IrIn6 in P4/mmm, Ni substituting for Ir, 1 in 4
functional: r²SCAN
substitutional energy: 0.40 eV

In7GaP8 in Cm, Ge substituting for P (site 5 of 8), 1 in 16
functional: SevenNet-l3i5 (machine-learned potential)
substitutional energy: 0.71 eV